First-principles data

rhombohedral Cd4 Hg1 S1 Te4 (R3m), +1.6% biaxial strain in the (0001) plane, other dimensions held
functional: PBEsol
lowest optical phonon frequency at Γ (imaginary shown as negative): 18.89 cm⁻¹